r2SCAN run on amorphous InGaZnO4, Ga atom (neighbours O at 1.91, 1.93, 2.05, 2.07 and 2.13 Å; H at 1.62 Å; nearest metal In at 2.97 Å; 1.62 Å from the defect) at an O vacancy holding one H (charge -1; as H on metal; the missing O was bonded to 3 In and 1 Ga; nearest metals In at 1.6 Å, In at 1.8 Å, In at 2.2 Å, Zn at 3.5 Å and Ga at 3.6 Å) (remark: not checked against measurements; a learned potential made the glass; metals trap two of the electrons, and in HSE06 such forms are almost never as stable as charge +1; without the cell's charged background, about 0.2 eV higher per unit of positive charge; with the core hole its sign may differ) finished: Ga 1s binding energy shift in the initial-state approximation, relative to the Ga mean in the pristine film = -0.18 eV, Ga 1s binding energy shift in the initial-state approximation, relative to the same atom without the defect = 0.09 eV